Formula & Symmetry & System & Method & Remark & net magnetic moment μ [μB/atom] \\
\hline
C$_{2}$MgMnO$_{6}$ & R$\bar{3}$ & ε$_{biax}$ = -1.5% in the (10$\bar{1}$0) plane, all other strains zero & M08-SO & - & 0.50 \\
MnNi$_{2}$Pd & C2/m & - & HSE06 hybrid DFT & doubtful: it relaxed to a cell whose proportions differ from the given one's by over 8% & 1.51 \\